{"formula": "wurtzite Si0.5Ge0.5", "sg": "P63mc, No. 186", "xc": "GFN1-xTB (tight binding)", "energy relative to the I-4m2 structure [meV/atom]": -407.8}
{"formula": "ordered Sn0.5Ge0.5", "sg": "P63mc, No. 186", "xc": "LDA", "energy relative to the I-4m2 structure [meV/atom]": -72.26}